{"compound": "the reaction N2H4* → 2 NH2* on Mo(321) precovered with 3.0 (CH3)3CN per nm²", "system": "1.67 nm² cell", "method": "optB88-vdW//rev-vdW-DF2", "remark": "the same calculation in rev-vdW-DF2 missed its lab check on clean surfaces' barriers; the layer has a lower arrangement that the search missed; the layer rearranges into a higher form than its reference, and a lower one may exist; the search may have missed a lower arrangement of the layer; any barrier to entering the layer is left out", "transition-state energy relative to the gas-phase reactant [eV]": -1.47}
{"compound": "H2(ads) → 2 H(ads) on Ru(0001) covered with 3.9 C2H5 nm⁻²", "system": "cell cross-section 1.02 nm^2", "method": "optB88-vdW//rev-vdW-DF2", "remark": "the same calculation in rev-vdW-DF2 missed its lab check on clean surfaces' barriers; any barrier to entering the layer is left out", "transition-state energy relative to the gas-phase reactant [eV]": -0.23}